| formula | space group | system | theory | result |
|---|---|---|---|---|
| C₂H₈MgN₂O₄S₂ | No. 14 | at 2 GPa | HSE06+D3 | calculated minimum direct band gap 5.437 eV |
| B₄La₂Ni₄Rh | No. 69 | - | PBEsol+DMFT | max. long-lived d moment (PM state) 0.071 Bohr magnetons; maximum short-time (τ = 0) d-shell moment 1.253 Bohr magnetons; mass enhancement factor 1.144 |
| HfCoNiSi3 | R3m | +1% biaxial strain in the (0001) plane | SCAN | calculated band gap 0.00 eV |
| strontium zirconium trioxide | No. 62 | -1.2% uniaxial strain along [100] | PET-OMAD-S (machine-learned potential) | strain energy per atom 1.237 meV atom⁻¹; longitudinal stress in uniaxial tension (+) or compression (−) -2.406 GPa |